DFT results

| compound | method | remark | hopping barrier along the easiest diffusion direction [eV] | adatom–surface atom exchange barrier, Eex [eV] |
|---|---|---|---|---|
| isolated Cu adatom on Cu(100) with 0.25 ML of Pt substituted into the surface layer | DFT-PBEsol | not checked against measurements; the added element's arrangement is assumed | 0.624 | 1.067 |